First-principles data

wurtzite BeO in P63mc, F migration by the interstitial mechanism, path: the lowest for long-range travel, charge +1
functional: DFT (r2SCAN)
remark: a rival form or path lies close; not checked against measurements
migration energy E_m at ΔV/V_0 = -1.5% (hydrostatic): 2.209 eV
migration energy E_m at ΔV/V_0 = +1.5% (hydrostatic): 2.225 eV
hopping barrier for (001) biaxial strain of +2%: 2.359 eV
migration energy at -1% strain under uniaxial stress along [100], most favorable orientation: 2.215 eV
migration energy at +1% strain under uniaxial stress along [100], most favorable orientation: 2.259 eV

zircon-type hafnium silicate, diffusion of interstitial Ti, path: the lowest for long-range travel along one line, charge +4
functional: DFT (r2SCAN)
remark: depends on the cell's size; a rival form or path lies close; not checked against measurements
migration energy E_m at ΔV/V_0 = -1.5% (hydrostatic): 1.129 eV
migration energy E_m at ΔV/V_0 = +1.5% (hydrostatic): 1.113 eV
hopping barrier for (001) biaxial strain of -2%: 1.286 eV
hopping barrier for (001) biaxial strain of +2%: 0.980 eV
migration energy at -1% strain under uniaxial stress along [100], most favorable orientation: 1.128 eV
migration energy at +1% strain under uniaxial stress along [100], most favorable orientation: 1.064 eV